Simulation summary

rev-vdW-DF2 run on surface reaction BCl₂_ads → BCl_ads + Cl_ads on single-crystal W(110) finished: Cl-B distance in the transition state (breaking bond) = 2.23 Å, magnitude of the transition state's imaginary frequency (rigid slab) = 161 cm-1, net Bader charge on the adsorbate in the transition state = -0.98 e, zero-point correction to the forward barrier = -0.02 eV